Computed values

RPBE ΔSCF on r2SCAN+rVV10 geometries gives a surface Ru atom (bonded to 9 Ru, and to O of the adsorbate; 1.2 Å below the adsorbate-free surface's top heavy atom) beside the adsorbed product of the step H2O → OH* + H* (H2O dissociates at a bond to H) on Ru(0001), with a quarter layer of O in hcp hollows (2×2) (coverage 0.99 per nm²) (remark: the product may have lower forms) a Ru 3d5/2 binding energy (referenced to the Fermi level, calibrated to one measured line) of 279.79 eV and a Ru 3d5/2 core-level shift with respect to the substrate line of -0.21 eV.